Calculated properties

PET-OMAD-S (machine-learned potential) predicts that CuSr (space group P6_3/mmc, #194) has a bulk elastic modulus of 24 GPa.

DFT-r2SCAN predicts that In3Rh2Ru (space group I4/mmm, #139) ((001)-plane biaxial strain: +2.25%, cell clamped out of plane) has a near-Fermi-level density of states (DOS, window half-width ≈ 0.4 eV) of 0.336 states/eV per atom, a strain energy per atom of 18.60 meV/atom and an avg. in-plane stress (+ = tension) of 7.881 GPa.

LDA (VWN) predicts that Hf4InC3 (space group P63/mmc) has a computed band-gap energy of 0.00 eV.

DFT-HSE06 predicts that Cd3P2O8 (space group P-1, #2) has a ΘD (elastic) of 284.7 K.

DFT-r2SCAN predicts that ordered FeIn0.5Ga1.5Se4 (space group C2, #5) (magnetic ordering: ferromagnetic) (remark: doubtful: so small a gap may close between the k-points) has a computed band-gap energy of 0.09 eV.

PET-OMAD-S (machine-learned potential) gives Ti3TaSi4C8 (space group R3m, #160) (at p = 4 GPa) a volume of 11.6 Å³/atom.

DFT-r2SCAN gives SnCdGePAs (space group P1, #1) a ΘD (elastic) of 266.9 K.

DFT-r2SCAN gives Ga3BN2P2 (space group P3m1, #156) (using the Al3BN2P2 cell parameters) a mean NN distance of 1.902 angstrom and a mean first-shell distance at the Ga site of 1.987 angstrom.